Calculated properties

crystal	space group	case	method	remark	axial ⁹¹Zr hyperfine coupling b (A∥ = a + 2b) [MHz]
monoclinic zirconia	P21/c, #14	silicon–nitrogen defect pair (Si_Zr–N_O), charge +2, spin 1/2, on the O site with 3 Zr at a mean 2.09 Å, about C1 symmetry, nucleus: Zr with 7 O at 2.04 to 2.33 Å, 4.4 Å from the atom with the most spin	r²SCAN on HSE06 geometries	the isotropic part lacks core polarization; in a test radical the isotropic part was over 25% off the all-electron value	-0.77
hafnium oxide (HfO2)	Pca21, #29	zirconium–lanthanum defect pair (Zr_Hf–La_Hf), charge 0, spin 1/2, about C1 symmetry, nucleus: Zr with 7 O at 1.98 to 2.31 Å, part of the defect, 3.69 Å from the atom with the most spin	PBEsol on HSE06 geometries	a lower, rearranged state exists; the electron may be partly the host's own; the isotropic part lacks core polarization	-0.03
HfZrO4	Pc	Al on Zr's site next to Ta on Hf's site, polar orthorhombic phase, Hf and Zr in alternate (001) planes, charge -1, spin 1/2, about C1 symmetry, nucleus: Zr with 7 O at 2.05 to 2.31 Å, 3.43 Å from the atom with the most spin	PBEsol on HSE06 geometries	hardly checked against measurements for such a metal; the isotropic part lacks core polarization	0.40
α-quartz silica	P3221, #154	zirconium–carbon defect pair (Zr_Si–C_Si), charge +1, spin 1/2, about C1 symmetry, nucleus: Zr with 4 O at 1.90 to 2.07 Å, part of the defect, 2.98 Å from the atom with the most spin	PBEsol on HSE06 geometries	the isotropic part lacks core polarization	-0.06
wurtzite aluminum nitride	P63mc, #186	zirconium–boron defect pair (Zr_Al–B_Al), charge -1, spin 1, about Cs symmetry, nucleus: Zr with 5 N at 2.13 to 2.60 Å, part of the defect and with the most spin	HSE06 hybrid DFT	hardly checked against measurements for such a metal; sensitive to the k-mesh; the orbital term is left out, and may be large; the isotropic part lacks core polarization	6.26
α-Al2O3	R-3c	Ge on Al's site next to Zr on Al's site, charge -1, spin 1/2, about C3 symmetry, nucleus: Zr with 6 O at 2.01 to 2.18 Å, part of the defect, 2.68 Å from the atom with the most spin	r²SCAN on HSE06 geometries	the isotropic part lacks core polarization; in a test radical the isotropic part was over 25% off the all-electron value	-7.04
cubic yttrium oxide	Ia-3, #206	zirconium-on-yttrium substitution (Zr_Y), charge 0, spin 1/2, on the Y site with 6 O at a mean 2.28 Å, about C3 symmetry, nucleus: Zr with 6 O at 2.17 to 2.25 Å, part of the defect and with the most spin	PBEsol on HSE06 geometries	hardly checked against measurements for such a metal; the orbital term is left out, and may be large; the isotropic part lacks core polarization	-10.1
ZrSiO4	I41/amd	P on Si's site next to P on Si's site, charge +1, spin 1/2, about Cs symmetry, nucleus: Zr with 8 O at 2.18 to 2.37 Å, with the most spin	PBEsol on HSE06 geometries	hardly checked against measurements for such a metal; this charge is never the stable one; the orbital term is left out, and may be large; the isotropic part lacks core polarization	19.3
A-lanthanum oxide	-	zirconium–fluorine defect pair (Zr_La–F_O), charge +1, spin 1/2, on the O site with 6 La at a mean 2.73 Å, about C1 symmetry, nucleus: Zr with 5 O at 2.06 to 2.16 Å, part of the defect and with the most spin	HSE06 hybrid DFT	hardly checked against measurements for such a metal; the orbital term is left out, and may be large; the isotropic part lacks core polarization	-7.14